Simulation summary

Ba₂AcAu₃Si₃ (space group No. 187) | r²SCAN+rVV10 | largest principal value of the plasma frequency tensor: 4.73 eV | ħω_p,max − ħω_p,min: 4.09 eV